ωB97M-V//ωB97X-D3(BJ) run on gaseous SeMe(OSiMe3), name: methyl(trimethylsiloxo)selenium finished: Se 4p weight in the hole orbital created by vertical ionization = 83 %, O 2p weight in the hole orbital created by vertical ionization = 11 %, hole-orbital RMS radius (vertical ionisation) = 1.6 Å